Computed values

Within r2SCAN, Fe2RhCu (I4/mmm) is found to have a states at the Fermi level per eV per atom of its element (Fe 3d) of 0.62, a states at the Fermi level per eV per atom of its element (Rh 4d) of 0.35 and a states at the Fermi level per eV per atom of its element (Cu 3d) of 0.078. Ag6AuZn5 (Immm, No. 71) was studied in r2SCAN, where its states at the Fermi level per eV per atom of its element (Ag 4d) equals 0.040, its states at the Fermi level per eV per atom of its element (Au 5d) equals 0.060 and its states at the Fermi level per eV per atom of its element (Zn 3d) equals 0.005.